First-principles data

At the r2SCAN meta-GGA level, triclinic CaCuIrO5 (P1, no. 1) shows a rms displacement at 298 K (Ir, a) of 0.064 Å, a rms displacement at 298 K (Ir, b) of 0.067 Å, a rms displacement at 298 K (Ir, c) of 0.060 Å, a rms displacement at 298 K (O, a) of 0.088 Å, a rms displacement at 298 K (O, b) of 0.093 Å and a rms displacement at 298 K (O, c) of 0.096 Å.

At the HSE06+SOC level, electrons in NaLa(SO4)2 (P-1) (remark: The electrons are so heavy that they may hop rather than move in bands, which the calculation assumes) shows a Seebeck coefficient at 300 K (doping 1e+21 per cm³) of -166 μV/K.

According to r2SCAN with HSE06 band edges, Al on Zn's site in LiNbO3-type ZnTiO3 (R3c) (in the growth that favours it most) (remark: further charges may be stable) has a formation energy with Fermi level in mid gap of -0.57 eV.

According to r2SCAN meta-GGA, tetragonal Gd2Au2Sn (P4/mbm, no. 127) has a field gradient Vzz (Au) of -14.0 ×10²¹ V/m² and a field gradient's asymmetry (Au) of 1.

According to r2SCAN+rVV10 and r2SCAN, C7H7MgNO6 (C2/c) has an electron polaron mass of 9.5 m_e.

At the r2SCAN+SOC level, tetragonal Rb2CdCrCl6 (I4/mmm, no. 139) shows an orbital moments (spins along a, Cr) of -0.010 μB.

At the r2SCAN with HSE06 band edges level, an O antisite on the N site (O_N) in monoclinic SrMgP3O2N5 (P21/c, no. 14) (4e position (0.32, 0.02, 0.7), grown under conditions most conducive to this defect) shows a formation energy with Fermi level in mid gap of 1.37 eV.

At the r2SCAN+SOC level, monoclinic CoNi2Ir (Cm, no. 8) shows an orbital moments (spins along [0.20 0 1], Co) of 0.107 μB, an orbital moments (spins along [0.20 0 1], Ir) of 0.069 μB, an orbital moments (spins along [1 0 −0.42], Co) of 0.087 μB and an orbital moments (spins along [1 0 −0.42], Ir) of 0.070 μB.

According to r2SCAN+SOC, monoclinic Ba2ZnSbP (P21/m, no. 11) (remark: The undoped crystal's own electrons and holes change the coefficient by 10 μV/K or more up to 10¹⁸ per cm³ at 600 K and up to 10¹⁹ at 900 K, and the second set's often at heavier doping and lower temperature too. Those values hang on the gap, and on giving electrons and holes the same relaxation time. r2SCAN usually makes a gap too narrow. HSE06 gives these bands a gap of 0.92 eV) has a undoped Seebeck coefficient (third, 300 K) of -440 μV/K.

At the r2SCAN with HSE06 band edges level, an interstitial Ti atom (Ti_i) in zinc-blende ZnSe (F-43m, no. 216) (remark: further charges may be stable) shows a transition level above valence band (+4/+3) of 0.16 eV, a transition level below conduction band (+4/+3) of 2.25 eV, a transition level above valence band (+3/+2) of 0.24 eV and a transition level below conduction band (+3/+2) of 2.18 eV.

At the HSE06+SOC level, electrons in ZrCuSiAs (P4/nmm) shows a Seebeck coefficient at 300 K (doping 1e+18 per cm³) of -6 μV/K, a Seebeck coefficient at 300 K (doping 1e+19 per cm³) of -6 μV/K and a Seebeck coefficient at 300 K (doping 1e+20 per cm³) of -5 μV/K.

At the r2SCAN+SOC level, Sc2GeS4 (Pnma) shows a undoped conductivity over relaxation time (a, 600 K) of 5.7e-06 ×10¹⁸ per Ω m s, a undoped conductivity over relaxation time (b, 600 K) of 1.5e-05 ×10¹⁸ per Ω m s and a undoped conductivity over relaxation time (c, 600 K) of 8.5e-06 ×10¹⁸ per Ω m s.

According to r2SCAN meta-GGA, orthorhombic Sr2Pt2Ge (Fdd2, no. 43) has a field gradient Vzz (Pt) of 31.0 ×10²¹ V/m² and a field gradient's asymmetry (Pt) of 0.66.

At the HSE06 hybrid DFT level, Se replacing P (Se_P) in hexagonal CaGa2P2 (P63/mmc, no. 194) shows a transition level above valence band (+1/0) of 0.64 eV and a transition level below conduction band (+1/0) of 0.12 eV.

According to r2SCAN+rVV10 with HSE06 band edges, Si replacing vanadium (Si_V) in orthorhombic AgVO3·H2O (Pnma, no. 62) (in the growth environment that most promotes this defect) (remark: further charges may be stable) has a formation energy with Fermi level at valence band top (charge +1) of 3.00 eV, a formation energy with Fermi level at valence band top (charge 0) of 2.00 eV and a formation energy with Fermi level at valence band top (charge -1) of 3.34 eV.

According to HSE06 hybrid DFT, a Zr vacancy defect (Vac_Zr) in tetragonal Zr3SiO8 (I-42m, no. 121) (Wyck. 4d, x/a = 0, y/b = 0.5, z/c = 0.25) has a transition level above valence band (+2/+1) of 0.78 eV and a transition level below conduction band (+2/+1) of 4.87 eV.

At the r2SCAN meta-GGA level, orthorhombic Sr2PdZn3 (Fmmm, no. 69) shows a daylight through a 10 nm film of 39 %.

According to r2SCAN meta-GGA, monoclinic CdSO4·H2O (P21/c, no. 14) (at T = 300 K) has a heat capacity weighted anharmonic linewidth percent of frequency of 3.6.

At the r2SCAN with HSE06 band edges level, F replacing O (F_O) in monoclinic Rb2Na3ReO6 (C2/m, no. 12) (4i site at (0.3, 0, 0.67), under the growth conditions most favorable for the defect) (remark: further charges may be stable) shows a formation energy with Fermi level at valence band top (charge 0) of 0.15 eV.

At the r2SCAN+rVV10 level, monoclinic Ba6Pd2I3Br (C2/m, no. 12) shows a states at Fermi level with spin-orbit coupling of 0.51 per eV per atom.

At the r2SCAN meta-GGA level, La2PdAu (Pmc21) shows a field gradient Vzz (Au) of -15.6 ×10²¹ V/m² and a field gradient's asymmetry (Au) of 0.72.

According to r2SCAN meta-GGA, BaCa3Zn3 (R-3m) has a field gradient Vzz (Ba) of 5.55 ×10²¹ V/m², a field gradient's asymmetry (Ba) of 0.00, a quadrupole coupling size (Ba) of 31.6 MHz, a highest NQR line (Ba) of 15.8 MHz, a field gradient Vzz (Ca) of -1.45 ×10²¹ V/m² and a field gradient's asymmetry (Ca) of 0.69.

According to GW (G0W0 from HSE06), Cu2CdIn2Se5 (Cm) has a calculated least direct gap of 0.86 eV.

According to r2SCAN+SOC, tetragonal K5CoPoO2 (P4/mmm, no. 123) has an orbital moments (spins along c, Co) of 0.014 μB.

According to r2SCAN meta-GGA, orthorhombic TiNb14Pt (Cmmm, no. 65) has a field gradient Vzz (Pt) of 5.55 ×10²¹ V/m² and a field gradient's asymmetry (Pt) of 0.43.

According to r2SCAN meta-GGA, tetragonal CuAu4Al3 (I4/mmm, no. 139) has a field gradient Vzz (Au) of 5.86 ×10²¹ V/m² and a field gradient's asymmetry (Au) of 0.88.

At the r2SCAN+rVV10 level, single-layer SnSe in contact with Y(0001) (remark: the sheet didn't stay whole) shows a spacing of 2.031 Å.

At the r2SCAN+SOC level, M'-type GdTaO4 shows an orbital moments (spins along b, Gd) of 0.015 μB and an orbital moments (spins along [1 0 0.07], Gd) of 0.014 μB.

At the HSE06 hybrid DFT level, Cr on Al's site in amorphous Zr2Al2O7 (remark: this method failed its lab check; a learned potential made the glass; the carrier often lies away from the defect) shows a standard deviation over sites of the transition level above valence band (+3/+2) of 0.33 eV and a standard deviation over sites of the transition level above valence band (+3/+1) of 0.14 eV.

According to HSE06 with a spin-orbit shift, the Sb2Te2Se/BiI3 vdW heterojunction has a calculated lower sheet's gap of 2.035 eV and a calculated upper sheet's gap of 0.762 eV.

According to r2SCAN meta-GGA, orthorhombic TiMnSb (Pnma, no. 62) has a Curie temperature of 759 K, a mean field temperature of 1130 K, a Curie Weiss temperature of 1130 K and a magnon bandwidth of 434 meV.

At the r2SCAN+SOC level, hexagonal Mn6ZnP4 (P-6m2, no. 187) shows a magnetic anisotropy constant of 0.24 MJ/m³ and a magnetic anisotropy energy of 0.036 meV per magnetic atom.